First-principles data

rhombohedral bismuth selenide [R-3m, #166], Se_{i}
functional: r2SCAN+rVV10 with HSE06 band edges
ZPL of the conduction-band-to-defect transition (initial charge state +2): 0.42 eV
dFC (electron capture, initial charge state +2): 0.54 eV
average phonon energy ⟨ħω⟩ for electron trapping at a defect of charge +2: 15 meV
lower bound on the electron–phonon coupling strength (Huang–Rhys S) for electron capture at defect charge +2: 34.6
classical NMP barrier (e⁻ capture, initial charge state +2): 0.01 eV

Pd(NO3)2 [P21/c], C on O's site, site 4e at 0.33 0.19 0.96
functional: r2SCAN+rVV10 with HSE06 band edges
ZPL (h⁺ capture at q = -1): 2.14 eV
Franck-Condon shift dFC for capture of a hole by a center of charge -1: 0.44 eV
mean energy of the phonons coupled to hole capture by a centre of charge -1: 71 meV
lower limit of the Huang-Rhys parameter for hole capture at q = -1: 6.2
classical barrier for nonradiative hole capture in charge state -1: 1.65 eV
Eem (radiative h⁺ capture, initial charge -1): 1.70 eV

orthorhombic beryllium silicon nitride [Pna2_1, #33], Si_{N}, Wyck. 4a, frac. coords. 0.08 0.62 0.37
functional: r2SCAN with HSE06 band edges
remark: further charges may be stable
ZPL (h⁺ capture at q = -1): 3.90 eV
Franck-Condon shift dFC for capture of a hole by a center of charge -1: 0.71 eV
mean energy of the phonons coupled to hole capture by a centre of charge -1: 104 meV
lower limit of the Huang-Rhys parameter for hole capture at q = -1: 6.8
classical barrier for nonradiative hole capture in charge state -1: 3.56 eV
Eem (radiative h⁺ capture, initial charge -1): 3.19 eV

CaMg3SiN4 [I4_1/a, #88], C_{N}, Wyckoff position 16f (0.05, 0.43, 0.7)
functional: r2SCAN with HSE06 band edges
ZPL of the conduction-band-to-defect transition (initial charge state 0): 2.04 eV
dFC (electron capture, initial charge state 0): 0.76 eV
average phonon energy ⟨ħω⟩ for electron trapping at a defect of charge 0: 68 meV
lower bound on the electron–phonon coupling strength (Huang–Rhys S) for electron capture at defect charge 0: 11.2
classical NMP barrier (e⁻ capture, initial charge state 0): 0.55 eV
luminescence band maximum for radiative capture of an electron by the defect with charge 0: 1.29 eV

δ′-strontium metasilicate [P2_1/c, #14], Sr_{i}
functional: r2SCAN with HSE06 band edges
remark: further charges may be stable
ZPL (h⁺ capture at q = +1): 4.88 eV
Franck-Condon shift dFC for capture of a hole by a center of charge +1: 0.95 eV
Eem (radiative h⁺ capture, initial charge +1): 3.93 eV
300 K emission peak width (FWHM) for capture of a VBM hole by the +1 charge state: 0.60 eV

Ag4CdSi2S7 [Cc, #9], S_{Si}, Wyck. 4a, frac. coords. 0.14 0.19 0.72
functional: r2SCAN with HSE06 band edges
remark: further charges may be stable
ZPL (h⁺ capture at q = -2): 1.27 eV
Franck-Condon shift dFC for capture of a hole by a center of charge -2: 0.27 eV
mean energy of the phonons coupled to hole capture by a centre of charge -2: 22 meV
classical barrier for nonradiative hole capture in charge state -2: 0.95 eV
Eem (radiative h⁺ capture, initial charge -2): 1.01 eV
300 K emission peak width (FWHM) for capture of a VBM hole by the -2 charge state: 0.29 eV

γ-lithium metaborate, V_{Li}
functional: r2SCAN with HSE06 band edges
ZPL of the conduction-band-to-defect transition (initial charge state 0): 7.24 eV
dFC (electron capture, initial charge state 0): 1.60 eV
average phonon energy ⟨ħω⟩ for electron trapping at a defect of charge 0: 113 meV
lower bound on the electron–phonon coupling strength (Huang–Rhys S) for electron capture at defect charge 0: 14.2
classical NMP barrier (e⁻ capture, initial charge state 0): 4.95 eV
luminescence band maximum for radiative capture of an electron by the defect with charge 0: 5.64 eV

Sr2Sc2(B2O5)(BO3)2 [P-1], Eu on Sr's site
functional: r2SCAN with HSE06 band edges
ZPL of the conduction-band-to-defect transition (initial charge state +1): 3.57 eV
dFC (electron capture, initial charge state +1): 0.86 eV
average phonon energy ⟨ħω⟩ for electron trapping at a defect of charge +1: 67 meV
lower bound on the electron–phonon coupling strength (Huang–Rhys S) for electron capture at defect charge +1: 12.9
classical NMP barrier (e⁻ capture, initial charge state +1): 2.14 eV
luminescence band maximum for radiative capture of an electron by the defect with charge +1: 2.71 eV